Nb2ReOs (Fm-3m), (111) surface | r²SCAN | surface energy 3.04 J/m²
CuLaBaS3(301) slab (Pnma) | r²SCAN | surface energy 0.59 J/m²
SnZn7Y16S32(310) slab (P-43m) | r²SCAN | surface energy 0.68 J/m²
GeSe3 (P2_1/m) | optB86b-vdW | magnetic moment 0.00 μB per atom
WGd2O6 (P2_12_12_1), F interstitial | r2SCAN+U | binding energy of one added F atom 0.88 eV | volume that one added F atom takes up 7.8 Å³ | change of the cell's net moment with one F atom added 1 μB
kawazulite (Bi2Te2Se) | r2SCAN+rVV10 | energy of the cheapest swap of two unlike atoms 1.46 eV
Ba3HfTa4O15 (P4/mbm) | r2SCAN+rVV10, averaged at 300 K | mean hole mass 0.65 mₑ
In2Sc4O9 (P-3c1) | the study of doping limits (r2SCAN, against HSE06's band edges) | p-type doping limit above the valence-band top 0.89 eV | n-type doping limit below the conduction-band bottom 0.86 eV
Ga3Ni8Mn4Ge (R-3m) | r²SCAN | largest atomic moment 3.67 μB | magnetisation 1.12 T | size of the spin polarisation at Fermi level 43 % | lead of parallel spins over the best other order 11 meV per magnetic atom
Al16Os7Sc6 (Fm-3m) | r2SCAN+rVV10 | magnetic moment 0.00 μB per atom
Ta5As4 (I4/m) | r²SCAN | formation energy -0.60 eV per atom
ordered Sn0.5Ge0.5O2 (P2/c) | r²SCAN | hole self-trapping energy 0.697 eV | depth of the self-trapped hole's level 1.77 eV
CdTe2 (Pa-3), elements: metals | r2SCAN+rVV10 | energy of the cheapest swap of two unlike atoms 2.57 eV
Mo2CaO4 (Fd-3m) | r2SCAN+U | energy of a vacancy of O in a face 5.14 eV
BaGa2O4 (barium gallate) (P2_1) | HSE | calculated band gap 4.95 eV
Sr5Sb2O2 (Ima2) | r2SCAN+rVV10 | magnetic moment 0.00 μB per atom
TaMnCa2O6 (P-1) | r²SCAN | magnetic moment 0.00 μB per atom
Sn2MgO5 (Cmcm), Sb-for-Sn substitution | the study of a defect (r2SCAN, against HSE06's band edges, with one trapped carrier's self-interaction removed) | defect's formation energy in mid-gap, under the growth that favours it -1.01 eV
PdBaS2 (Cmcm) | HSE | calculated least direct gap 1.32 eV | calculated band gap with spin-orbit coupling 1.32 eV
ordered Mg0.75Hg0.25S (P-43m), start: r²SCAN | GW (G0W0 from r2SCAN) | calculated band gap 3.69 eV
U2C2Se(01-12) slab (P-3m1) | r2SCAN+rVV10 | work function 3.78 eV
IrO2 (iridium oxide) (P4_2/mnm) | r2SCAN+rVV10 | bulk modulus 307 GPa
CdAg2GeS4 (Pna2_1) | r²SCAN | formation energy -0.45 eV per atom
Th3P2Te (P6_3/mmc) | r²SCAN | formation energy -1.60 eV per atom
InRu2Gd2(112) slab (Immm), slab: large | RPBE | adsorption energy of H by RPBE -0.673 eV
SnTi3Ca4Si4O20 (P-1) | HSE | density 3.79 g/cm³ | energy above competing phases 2 meV/atom
CaCs2Cl4 (I4/mmm) | r2SCAN+rVV10 | shear modulus 9 GPa | Young's modulus 24 GPa
Sr2ZnMoO6 (I4/m) | r²SCAN | formation energy -2.59 eV per atom
BiCd2O6As (Cmc2_1) | r²SCAN | density 7.09 g/cm³ | energy above competing phases -26 meV/atom | cohesive energy 3.84 eV/atom
Sr2MgTeO6 (C2/m), (001) surface | r²SCAN | surface energy 1.42 J/m²
Al2Hf3 (P4/mbm) | r²SCAN | formation energy -0.37 eV per atom
In3Y2(301) slab (P4/mbm) | r²SCAN | work function 3.85 eV